DFT results

Crystal & Symmetry & System & Method & Remark & Result \\
\hline
wurtzstannite SnZnCu$_{2}$S$_{4}$ & - & $\mathrm{Nb_{Sn}}$, 1-in-4 replacement & HSE06 & - & calculated gap between filled and empty levels 1.058 eV; net spin moment of the cell 1 μB; largest spin moment on one atom 0.675 μB \\
CuBSSe & I2$_{1}$2$_{1}$2$_{1}$ & neutral $\mathrm{S_{B}}$, calculated in a cell of 32 atoms & r2SCAN+D4 & - & calculated gap between filled and empty levels 0.000 eV \\
Sn$_{3}$TiS$_{6}$Se$_{2}$ & P3m1 & neutral $\mathrm{Va_{Sn}}$ (site 3 of 3), calculated in a cell of 36 atoms & HSE06+D3(BJ) & - & calculated gap between filled and empty levels 0.000 eV \\
Mo3GaSe3 & P63/m & Zn substituting for Ga, 1 in 4 & HSE06 & - & calculated gap between filled and empty levels 0.000 eV \\
chalcostibite CuSbS2 & Pnma & Ti substituting for Cu, 25% Ti & SCAN0 & doubtful: the run may have ended in a false, metastable or unconverged electronic or spin state & calculated gap between filled and empty levels 0.000 eV; net spin moment of the cell 0.250 μB; largest spin moment on one atom 0.294 μB \\
4H-Ge & - & $\mathrm{Pd_{Ge}}$ (site 2 of 2), 1-in-32 replacement & TM & - & calculated gap between filled and empty levels 0.000 eV \\
CeIrSb & Pnma & - & N12 & - & calculated gap between filled and empty levels 0.000 eV \\
Al2In13Ga9Se24 & P3 & far pair & rVV10 & - & calculated gap between filled and empty levels 0.075 eV \\